- amorphous In-Ga oxide (In:Ga = 3:1), In atom (bonded to 6 O; to 7 O without the defect; 2.67 Å from the defect) at an O vacancy (charge +2; the missing O was bonded to 4 In; nearest metals In at 2.5 Å, In at 2.6 Å, In at 2.7 Å, In at 2.8 Å and Ga at 2.9 Å): DFT-r2SCAN (remark: such values missed their lab check, which had only other elements; a learned potential made the glass) quadrupole coupling C_Q of ¹¹⁵In 186 MHz, field-gradient asymmetry η 0.18
- otherwise saturated Cl/Si(001)-(2×1) surface, reaction SnCl2(g) → SnCl2* (addition to dangling bonds; the Sn atom bridges the two sites) at the two atoms of one dimer (bare Ge and bare Ge), lateral cell size 2.36 nm²: r2SCAN+rVV10 (remark: not checked against measurements; one of the step's bonds has already formed) adsorption energy before reaction (negative if bound) -0.92 eV
- OH-terminated amorphous InGaZnO4 (6.9 OH nm⁻²), C atom (in C8H20N2OTa; bonded to 2 H, N and C; one of 2 alike) of the adsorbed product of the step O-Ta(NtBu)(NEt2)2* + H2O → O-Ta(NtBu)(NEt2)(OH)* + HNEt2 (earlier: Ta(NtBu)(NEt2)3 binds at O-H and loses NEt2 as HNEt2), areal coverage of 0.86 per square nanometer: r2SCAN ΔSCF on r2SCAN+rVV10 geometries (remark: its lab check passed, but had no case like this; one small patch, and a learned potential made the glass; the surface is metastable, as it has a lower form; the product may have lower forms) core-level C 1s binding energy (from the vacuum level of the adsorbate-free surface, calibrated to one measured line) 289.71 eV
- O_i in a-In-Ga-O (In:Ga = 1:2), site hosting a peroxide anion at net defect charge 0, cation–O distances 1.95 Å (Ga) and 2.25 Å (In) for one atom, 1.97 Å (Ga) and 2.30 Å (In) for the other, electron chemical potential at the CBM, ½O2 reference state: DFT-r2SCAN (remark: a learned potential made the glass; not checked against measurements, and a related check on crystals missed; one site in one model) formation energy (charge 0) 0.71 eV
- corundum-type Ga2O3, magnesium interstitial (Mg_{i}), charge state +2, free-carrier scattering neglected, defect concentration 1 × 10²⁰ cm⁻³: HSE06 (partly with r2SCAN force constants) + T-matrix and Boltzmann transport (remark: the same calculation in r2SCAN missed its lab check on dopants that give free carriers; the defect's scattering is probably a little low) mean phonon-defect scattering rate from the force-constant change alone (1.5 THz) 4.7 ns⁻¹, mean phonon-defect scattering rate from the force-constant change alone (2 THz) 17 ns⁻¹, mean phonon-defect scattering rate from the force-constant change alone (3 THz) 150 ns⁻¹, mean phonon-defect scattering rate from the force-constant change alone (4 THz) 150 ns⁻¹, mean phonon-defect scattering rate from the force-constant change alone (6 THz) 120 ns⁻¹, mean phonon-defect scattering rate from the force-constant change alone (8 THz) 190 ns⁻¹
- wurtzite AlN (P63mc), Sc on Al's site next to interstitial N, charge 0, spin 1/2, about Cs symmetry, nucleus: Al with 5 N at 1.88 to 2.03 Å, 2.01 Å from the atom with the most spin: DFT-HSE06 quadrupole coupling eQVzz/h of ²⁷Al 11.6 MHz, field-gradient asymmetry η 0.40, net spin on the atom (in its Voronoi cell) 0.021 electrons, net s spin on the atom (in its PAW sphere) -0.005 electrons, net p spin on the atom (in its PAW sphere) -0.005 electrons, net d spin on the atom (in its PAW sphere) 0.017 electrons
- gaseous CrO(OH)(OtBu), name: (tert-butoxo)(hydroxo)oxochromium: ωB97M-V//ωB97X-D3(BJ) (remark: not checked against measurements) adiabatic ionization energy 8.67 eV
- diamond(100)-(2×1), with one H on each dimer atom, etch step (*C)2(*CH)CH + CF3(g) → (*C)2(*CH)C• + CHF3(g) (CF3• taking H), 1.01 nm² cell: transition-state theory on RPBE//r2SCAN+rVV10 (remark: r2SCAN+rVV10 missed its lab check on barriers; semilocal DFT tends to lower or remove radicals' barriers) log10 of the rate of crossing the barrier in s⁻¹ (from the gas at 1 Torr, per free site, 25 °C) -3.6, log10 of the rate of crossing the barrier in s⁻¹ (from the gas at 1 Torr, per free site, 250 °C) -0.9, log10 of the rate of crossing the barrier in s⁻¹ (from the gas at 1 Torr, per free site, 600 °C) 0.8
- ordered Ga0.75Al0.25P (#215), cobalt atom occupying a gallium lattice site (Co_{Ga}), alloy with an ordered atomic arrangement: DFT-r2SCAN (remark: this charge state isn't settled) distance from the Co atom to its nearest neighbour, P (charge 0) 2.24 Å, displacement of the Co atom from the lattice site (charge 0) 0.00 Å
- Si(111), with one H on each top Si atom, O atom (in ClOS; bonded to S, and to Si of the surface) of reacted SOCl2 (split into ClOS (on Si) and Cl (on Si)), coverage 0.87 per nm²: PBEsol ΔSCF on r2SCAN+rVV10 geometries (remark: its lab check passed, but had no case like this; other products may be lower) core-level O 1s binding energy (from the vacuum level of the adsorbate-free surface, calibrated to one measured line) 536.78 eV
- F-43m AlP with [Zn_Al] = 1.5×10²¹ cm⁻³ (6.25% of Al sites), neutral dopants arranged periodically, fixed undoped r2SCAN cell, without spin-orbit interaction: LAK on r2SCAN geometries (remark: not checked against measurements) shift on doping of the lowest level into which the valence band edge splits -0.524 eV, spectral weight of the lowest level into which the valence band edge splits 10 %, shift on doping of the second-lowest level into which the valence band edge splits 0.205 eV, spectral weight of the second-lowest level into which the valence band edge splits 88 %
- dissociation of adsorbed HCHO into adsorbed CH2 and O on F-precovered Mo(110) (10.7 F atoms per nm²), lateral cell area: 1.12 nm²: rev-vdW-DF2 (remark: the layer has a lower arrangement that the search missed; the layer rearranges into a higher form than its reference, and a lower one may exist) C-O distance in the transition state (breaking bond) 1.87 Å, magnitude of the transition state's imaginary frequency (rigid slab) 513 cm-1, net Bader charge on the adsorbate in the transition state -1.05 e, zero-point correction to the forward barrier -0.06 eV